Simulation summary

## Te (space group Pm-3m)
r2SCAN+rVV10 results
plasma frequency: 10.80 eV
rms Fermi velocity: 16.1 ×10⁵ m/s
resistivity times mean free path: 6.86 ×10⁻¹⁶ Ω m²

## VFe4Ir (space group C2/m)
r2SCAN meta-GGA results
plasma frequency: 4.48 eV
rms Fermi velocity: 4.13 ×10⁵ m/s
resistivity times mean free path: 11.0 ×10⁻¹⁶ Ω m²
lowest plasma frequency: 4.38 eV
highest plasma frequency: 4.67 eV
resistivity times mean free path along best axis: 9.97 ×10⁻¹⁶ Ω m²

## VSe₂ (space group C2/m)
r2SCAN+rVV10 results
plasma frequency: 1.94 eV
rms Fermi velocity: 2.43 ×10⁵ m/s
resistivity times mean free path: 44.0 ×10⁻¹⁶ Ω m²
lowest plasma frequency: 0.40 eV
highest plasma frequency: 2.43 eV
resistivity times mean free path along best axis: 26.3 ×10⁻¹⁶ Ω m²

## ScPd₃In₂ (space group P4/mmm)
r2SCAN meta-GGA results
plasma frequency: 5.75 eV
rms Fermi velocity: 7.26 ×10⁵ m/s
resistivity times mean free path: 11.2 ×10⁻¹⁶ Ω m²
lowest plasma frequency: 5.11 eV
highest plasma frequency: 6.04 eV
resistivity times mean free path along best axis: 10.9 ×10⁻¹⁶ Ω m²

## Ti₇Pd (space group I4/mmm)
r2SCAN meta-GGA results
plasma frequency: 2.74 eV
rms Fermi velocity: 2.62 ×10⁵ m/s
resistivity times mean free path: 18.3 ×10⁻¹⁶ Ω m²
lowest plasma frequency: 2.23 eV
highest plasma frequency: 2.96 eV
resistivity times mean free path along best axis: 16.0 ×10⁻¹⁶ Ω m²

## Sr₂NiFeO₆ (space group Fm-3m)
r2SCAN+U results
plasma frequency: 3.55 eV
rms Fermi velocity: 4.00 ×10⁵ m/s
resistivity times mean free path: 19.2 ×10⁻¹⁶ Ω m²
spin polarisation of current: 69 %

## Ba₃Pt₂Zn₂As₄ (space group P-3m1)
r2SCAN+rVV10 results
plasma frequency: 3.28 eV
rms Fermi velocity: 4.36 ×10⁵ m/s
resistivity times mean free path: 27.9 ×10⁻¹⁶ Ω m²
lowest plasma frequency: 0.29 eV
highest plasma frequency: 4.02 eV
resistivity times mean free path along best axis: 18.8 ×10⁻¹⁶ Ω m²

## HfVCr₄ (space group F-43m)
r2SCAN meta-GGA results
plasma frequency: 4.44 eV
rms Fermi velocity: 4.22 ×10⁵ m/s
resistivity times mean free path: 10.9 ×10⁻¹⁶ Ω m²

## VWMoCr (space group F-43m)
r2SCAN meta-GGA results
plasma frequency: 5.82 eV
rms Fermi velocity: 5.21 ×10⁵ m/s
resistivity times mean free path: 9.10 ×10⁻¹⁶ Ω m²
spin polarisation of current: -33 %

## Nb4CoNi (space group P4/mcc)
r2SCAN meta-GGA results
plasma frequency: 3.30 eV
rms Fermi velocity: 2.52 ×10⁵ m/s
resistivity times mean free path: 12.5 ×10⁻¹⁶ Ω m²
lowest plasma frequency: 3.23 eV
highest plasma frequency: 3.45 eV
resistivity times mean free path along best axis: 11.7 ×10⁻¹⁶ Ω m²

## Ti₂RhPtAl₂ (space group P-6m2)
r2SCAN meta-GGA results
plasma frequency: 3.47 eV
rms Fermi velocity: 3.39 ×10⁵ m/s
resistivity times mean free path: 15.6 ×10⁻¹⁶ Ω m²
lowest plasma frequency: 3.42 eV
highest plasma frequency: 3.58 eV
resistivity times mean free path along best axis: 13.3 ×10⁻¹⁶ Ω m²

## Lu₆Zn₂₃ (space group Fm-3m)
r2SCAN meta-GGA results
plasma frequency: 3.38 eV
rms Fermi velocity: 4.99 ×10⁵ m/s
resistivity times mean free path: 23.6 ×10⁻¹⁶ Ω m²

## Y₂PdAg (space group P2₁/m)
r2SCAN meta-GGA results
plasma frequency: 3.66 eV
rms Fermi velocity: 4.75 ×10⁵ m/s
resistivity times mean free path: 18.6 ×10⁻¹⁶ Ω m²
lowest plasma frequency: 3.03 eV
highest plasma frequency: 4.07 eV
resistivity times mean free path along best axis: 15.4 ×10⁻¹⁶ Ω m²

## Ta₆GaAl (space group R-3)
r2SCAN meta-GGA results
plasma frequency: 4.25 eV
rms Fermi velocity: 3.44 ×10⁵ m/s
resistivity times mean free path: 9.94 ×10⁻¹⁶ Ω m²
lowest plasma frequency: 4.24 eV
highest plasma frequency: 4.25 eV
resistivity times mean free path along best axis: 9.86 ×10⁻¹⁶ Ω m²

## Sr₃Zn₂Sn₄ (space group C2/m)
r2SCAN meta-GGA results
plasma frequency: 2.10 eV
rms Fermi velocity: 4.50 ×10⁵ m/s
resistivity times mean free path: 56.1 ×10⁻¹⁶ Ω m²
lowest plasma frequency: 1.23 eV
highest plasma frequency: 2.47 eV
resistivity times mean free path along best axis: 41.7 ×10⁻¹⁶ Ω m²

## Y₄SnC₂S (space group P-6m2)
r2SCAN meta-GGA results
plasma frequency: 3.26 eV
rms Fermi velocity: 7.03 ×10⁵ m/s
resistivity times mean free path: 39.4 ×10⁻¹⁶ Ω m²
lowest plasma frequency: 0.19 eV
highest plasma frequency: 3.99 eV
resistivity times mean free path along best axis: 26.4 ×10⁻¹⁶ Ω m²